- amorphous InGaZnO4 with a low mass density of 5.53 g cm⁻³, Ga atom (bonded to 4 O; 3.97 Å from the defect) at interstitial H (charge -1; as H on metal; nearest metals Zn at 1.7 Å, Zn at 1.7 Å, Ga at 3.3 Å, Zn at 3.5 Å and In at 3.7 Å): DFT (r2SCAN) (remark: not checked against measurements; a learned potential made the glass; usually not the lowest form at this charge; without the cell's charged background, about 0.2 eV higher per unit of positive charge; with the core hole its sign may differ) initial-state Ga 1s binding-energy shift (relative to its element's mean in the defect-free film) -0.08 eV, initial-state Ga 1s binding-energy shift (relative to the same atom without the defect) 0.25 eV
- Ga2O3 (amorphous), Ga atom (bonded to 4 O; 3.25 Å from the defect) at an O vacancy holding one H (charge -1; as H on metal; the missing O was bonded to 3 Ga; nearest metals Ga at 1.3 Å, Ga at 1.8 Å, Ga at 2.5 Å, Ga at 3.0 Å and Ga at 3.1 Å): DFT (r2SCAN) (remark: not checked against measurements; a learned potential made the glass; metals trap two of the electrons, and in HSE06 such forms are almost never as stable as charge +1; without the cell's charged background, about 0.2 eV higher per unit of positive charge; with the core hole its sign may differ) initial-state Ga 1s binding-energy shift (relative to its element's mean in the defect-free film) -0.01 eV, initial-state Ga 1s binding-energy shift (relative to the same atom without the defect) -0.03 eV